First-principles data

TmMg3Au2 (P-62m), (11-23)-oriented surface by DFT (r2SCAN) => surface energy 1.09 J/m2
Zr2AlN MAX phase, (10-10)-oriented surface by DFT (PBEsol) => surface energy 1.74 J/m2